DFT results

Task: estimate the r²SCAN result for tetragonal hafnium oxide.
Answer: magnetic moment per atom 0.00 μ_B/atom

Task: estimate the r2SCAN+U+rVV10 result for H3O2Fe2As4F25 (Pmc2_1).
Answer: magnetic moment per atom 0.00 μ_B/atom

Task: estimate the r2SCAN+rVV10 result for SnPdFeGeS4 (P1).
Answer: magnetic moment per atom 0.01 μ_B/atom

Q: What does r2SCAN+U give for TcTiO4 (P-42_1m)?
A: The magnetic moment per atom is 0.00 μ_B/atom.